Calculated properties

Calculations on EtNH2 adsorbed on Si(100)-(2×1), with one Cl on each dimer atom (coverage 0.85 per nm², intact) with r2SCAN+rVV10 yield a deformation energy of the surface of 1.60 eV, a deformation energy of the adsorbate of 0.06 eV, an interaction energy between the deformed adsorbate and the deformed surface of -2.14 eV and a nonlocal vdW term of the adsorption energy of -0.34 eV. With r2SCAN+rVV10, we obtain for SiHMe3 adsorbed on dried amorphous SiO2, with strained, exposed Si and 1.4 free OH per nm² (coverage 0.69 per nm², intact) (remark: one small patch, and a learned potential made the glass; the surface is metastable, as it has a lower form; at best metastable, as a reacted form is lower in r2SCAN+rVV10) a deformation energy of the surface of 0.56 eV, a deformation energy of the adsorbate of 0.16 eV, an interaction energy between the deformed adsorbate and the deformed surface of -1.33 eV and a nonlocal vdW term of the adsorption energy of -0.29 eV. Calculations on TiCp2Me2 adsorbed on hydroxylated α-Al2O3(0001), with 15.3 bridging OH per nm² (coverage 0.73 per nm², intact) with r2SCAN+rVV10 yield a deformation energy of the surface of 0.02 eV, a deformation energy of the adsorbate of 0.02 eV, an interaction energy between the deformed adsorbate and the deformed surface of -0.90 eV and a nonlocal vdW term of the adsorption energy of -0.51 eV. Calculations on SiHMe3 adsorbed on bare cubic TaN(100), distorted (coverage 0.65 per nm², intact) with r2SCAN+rVV10 (remark: the thin slab distorts; the surface is metastable, as it has a lower form; at best metastable, as a reacted form is lower in r2SCAN+rVV10) yield a deformation energy of the surface of 0.07 eV, a deformation energy of the adsorbate of 0.08 eV, an interaction energy between the deformed adsorbate and the deformed surface of -1.01 eV and a nonlocal vdW term of the adsorption energy of -0.43 eV. Calculations on ZnEt2 adsorbed on hydroxylated monoclinic HfO2(001), with 7.6 bridging OH per nm² (coverage 0.95 per nm², intact) with r2SCAN+rVV10 yield a deformation energy of the surface of 0.13 eV, a deformation energy of the adsorbate of 0.19 eV, an interaction energy between the deformed adsorbate and the deformed surface of -1.49 eV and a nonlocal vdW term of the adsorption energy of -0.53 eV. With r2SCAN+rVV10, we obtain for AlMe2Cl adsorbed on β-Si3N4(0001) with 6.0 NH2 and 6.0 NH per nm² (coverage 0.67 per nm², intact) a deformation energy of the surface of 0.45 eV, a deformation energy of the adsorbate of 0.51 eV, an interaction energy between the deformed adsorbate and the deformed surface of -2.74 eV and a nonlocal vdW term of the adsorption energy of -0.31 eV. Calculations on SiCl4 on unpassivated, bare Co(0001) (coverage 1.19 per nm², intact) with r2SCAN+rVV10 (remark: at best metastable, as a reacted form is lower in r2SCAN+rVV10) yield a deformation energy of the surface of 0.01 eV, a deformation energy of the adsorbate of 0.00 eV, an interaction energy between the deformed adsorbate and the deformed surface of -0.55 eV, a nonlocal vdW term of the adsorption energy of -0.42 eV, a change in zero-point energy upon adsorption of 0.00 eV and a highest-frequency harmonic mode of the adsorbate of 616 cm⁻¹.